First-principles data

rock-salt MgO, vacancy–Na defect pair (V_{O}–Na_{Mg}), charge 0, spin 1/2, about C4v symmetry, nucleus: Mg with 5 O at 2.02 to 2.10 Å, 3.13 Å from the atom with the most spin, mean of 4 alike by HSE06 hybrid DFT -> magnesium-25 quadrupole coupling constant eQV_zz/h 6.30 MHz, electric field gradient asymmetry parameter 0.37, site spin magnetisation (Voronoi-cell integration) 0.123 electrons, net s-electron spin within the atom's projector augmented-wave sphere 0.005 electrons, p-projected spin magnetization within the atom's PAW sphere 0.007 electrons, d contribution to the site's PAW-sphere spin magnetisation 0.003 electrons